Simulation summary

Calculations on rocksalt ZrC [Fm-3m] (pressure: 8 GPa) with SCAN yield a N(E) within ~0.2 eV of EF of 0.132 states/eV per atom.

Calculations on CsCl-type RuAl ([110] axis strained uniaxially by -0.8%) with PW91 yield a N(E) within ~0.2 eV of EF of 0.770 states/eV per atom and a ⟨vF⟩ of 5.681 10⁵ m/s.

Calculations on ordered Ta0.5Nb0.5Ag [P4/mmm] with r²SCAN (remark: doubtful) yield a N(E) within ~0.2 eV of EF of 0.887 states/eV per atom.

Calculations on NbC2 [P6/mmm] (cell parameters taken from NbB2) with GGA-PBE yield a N(E) within ~0.2 eV of EF of 0.520 states/eV per atom and a ⟨vF⟩ of 7.468 10⁵ m/s.

With r²SCAN, we obtain for Ti2CSn MAX phase ([0001] axis strained uniaxially by +1%) a N(E) within ~0.2 eV of EF of 0.446 states/eV per atom, a ΔE vs. the undeformed cell of 1.140 meV atom⁻¹ and a σ_uniaxial (tensile > 0) of 2.427 GPa.

Calculations on TiNi2Zr [Fm-3m] (on the lattice of TiNi2Al) with r²SCAN yield a N(E) within ~0.2 eV of EF of 1.062 states/eV per atom, a ⟨vF⟩ of 3.698 10⁵ m/s and a largest local magnetic moment (spin contribution) of 0.000 μ_B.

Calculations on L12 Pt3Sn [Pm-3m] (+1% isotropic strain within the (001) plane) with GGA-PBE yield a N(E) within ~0.2 eV of EF of 0.290 states/eV per atom and a ⟨vF⟩ of 3.172 10⁵ m/s.

Calculations on TiRu2Ta [P4/mmm] with GGA-PBEsol yield a N(E) within ~0.2 eV of EF of 0.838 states/eV per atom, a ⟨vF⟩ of 3.403 10⁵ m/s, a polycrystalline shear modulus in the Voigt-Reuss-Hill approximation of 80.71 GPa, an E_VRH of 218.9 GPa, an elastic constant C11 of 367.6 GPa and an elastic constant C12 of 175.2 GPa.